Calculated properties

Q: What does DFT (PBEsol) give for tetragonal SnGeO4 (space group #141)?
A: The incompressibility is 189 GPa.